DFT results

ZrPtCu2 (space group Cmcm); SOGGA; N(E) within ~0.2 eV of E_F 0.555 states/eV per atom
La2PtNiZn4 (space group Amm2); HSE06; N(E) within ~0.2 eV of E_F 0.363 states/eV per atom